DFT results

compound & case & method & remark & log10 of the uptake selectivity for Cu(111) over TiO2 (ratio of rates) at 150 °C & log10 of the uptake selectivity for Cu(111) over TiO2 (ratio of rates) at 250 °C & log10 of the uptake selectivity for Cu(111) over TiO2 (ratio of rates) at 350 °C \\
\hline
Cu(111) (clean) vs. a-TiO2 (4.1 OH nm⁻²) & initial uptake of (cyclopentadienyl)tris(dimethylamido)hafnium with no inhibitor, 10 Pa precursor partial pressure & transition-state theory on rev-vdW-DF2//r²SCAN+rVV10 (no better than guessing on published processes) & this method missed its lab check on sticking probabilities; first steps on ideal surfaces, not a film's selectivity; one patch of a glass that a learned potential made; this approach missed its lab check on selectivity; uptake on Cu(111) may be too high; uptake on TiO2 may be too high & -1.6 & -2.5 & -3.1 \\